La2SrSi6ON10 (space group P4bm) by hybrid DFT (HSE06) → computed Eg 4.13 eV
Cu3BSe4 (space group I-42m) by phonons alone in r2SCAN, at 300 K → electron λ_mfp (300 K, r2SCAN, any SOC correction applied) 7.6 nm, ρph(300 K) from r2SCAN with any SOC correction 32.47 uOhm cm
LiNbO3-type zinc metatitanate (space group R3c) by r2SCAN+rVV10 → magnetic moment 0.00 μB per atom
Hf4TiSn3O16 (hafnium titanium tin oxide) (space group P2) by DFT (r2SCAN) → bulk elastic modulus 196 GPa